{"compound": "Nb5V2CN6", "space_group": "P3m1", "method": "AM05", "D(E) averaged from about 0.4 eV below to about 0.4 eV above E_F [states/eV per atom]": 0.321}
{"compound": "V2MoRu", "space_group": "P4/mmm", "system": "point defect Ir_Ru, 1 in 8", "method": "GAM", "D(E) averaged from about 0.4 eV below to about 0.4 eV above E_F [states/eV per atom]": 0.700}
{"compound": "Co2Pt3Ni4", "space_group": "C2/m", "system": "point defect Ag_Pt (next to 3 Co, 7 Ni and 2 Pt), 1 in 12", "method": "rMS-RPBEl", "D(E) averaged from about 0.4 eV below to about 0.4 eV above E_F [states/eV per atom]": 0.923, "degree of spin polarisation around E_F [%]": -58.12, "cell spin magnetic moment [μB]": 31.53, "highest spin moment of any atom [μB]": 2.034}
{"compound": "Sc8C4N", "space_group": "R-3m", "system": "point defect O_N, 1 in 4", "method": "DFT-PBEsol", "remark": "doubtful: the average over energy may be far from the value at the Fermi level itself, and can even change the other way", "D(E) averaged from about 0.4 eV below to about 0.4 eV above E_F [states/eV per atom]": 0.607}